Computed values

RPBE run on fluorine impurity at the Σ5 (310)[001] symmetric tilt boundary in fcc iridium, segregant areal density 1.07 nm^-2 (remark: the same calculation in r2SCAN missed its lab check) finished: E_seg at the most stable site (reference: most stable site in bulk Ir, negative = bound) = -1.65 eV